{"formula": "Ti3Te2 (titanium telluride)", "sg": "#139", "xc": "HSE06+D3(BJ)", "electronic DOS in a window of about ±0.2 eV centered on the Fermi energy [states/eV per atom]": 0.483}
{"formula": "TlHF2", "case": "thin film exposing the (100) face, with a thickness of about 9 Å, orientation given in the ordered crystal's own axes", "xc": "sX-LDA", "calculated band gap [eV]": 4.3}
{"formula": "theta-Al2O3", "sg": "C2/m", "case": "Re substituting for Al (4-fold site), 6.25% Re", "xc": "HSE06", "calculated largest gap near E_F [eV]": 3.087, "calculated HOMO-LUMO gap [eV]": 3.087, "total spin magnetic moment of the cell [Bohr magnetons]": 2, "largest local magnetic moment (spin contribution) [Bohr magnetons]": 1.096, "expt.": "undoped Al2O3 (θ, C2/m): band gap 7.4 eV"}
{"formula": "WAlN2 (tungsten aluminum nitride)", "sg": "#156", "case": "(11-20) face, 6.0 Å thick layer", "xc": "HSE06", "remark": "doubtful: it includes the strain energy of another functional's geometry", "γ_surf [J/m^2]": 1.6}
{"formula": "Ca3Ir2Zn3", "sg": "Cmcm", "xc": "GGA-PBEsol", "Θ_D (elastic) [K]": 226.5}
{"formula": "Ni3Cu intermetallic", "sg": "#25", "case": "Au substitutional on Ni (site 1 of 3), 1 in every 24 substituted", "xc": "r²SCAN+rVV10", "remark": "doubtful: it includes the strain energy of another functional's geometry", "substitution energy [eV]": 0.4}
{"formula": "CoPtNi3Al3 intermetallic", "sg": "#99", "case": "(1 1 0) face, 4.0 Å thick layer", "xc": "HSE06", "remark": "doubtful: it includes the strain energy of another functional's geometry", "γ_surf [J/m^2]": 2.0}
{"formula": "MgCr5TeSe7", "sg": "#160", "xc": "SevenNet-0 (machine-learned potential)", "transverse sound velocity v_t of the polycrystalline aggregate [km/s]": 1.919, "Θ_D (elastic) [K]": 227.8}
{"formula": "NiAg2Cu4 intermetallic", "sg": "#107", "case": "(1 0 0) face, 5.5 Å thick layer", "xc": "r²SCAN", "remark": "doubtful: the cells may differ in a second way, such as a distortion that only some of them made, so their differences needn't come from the stated change", "γ_surf [J/m^2]": 1.6}
{"formula": "YCoSn", "sg": "Pnma", "case": "(100) surface, 3.6 Å film", "xc": "r²SCAN", "γ_surf [J/m^2]": 1.2}
{"formula": "SrPb2F6 (strontium lead fluoride)", "sg": "#71", "case": "(0 0 1) face, 12.4 Å thick layer", "xc": "HSE06", "ionization potential [eV]": 7.1}
{"formula": "Nb2Pd intermetallic", "sg": "#140", "case": "(1 0 0) face, 12.6 Å thick layer", "xc": "GGA-PBEsol", "electronic DOS in a window of about ±0.2 eV centered on the Fermi energy [states/eV per atom]": 1.092}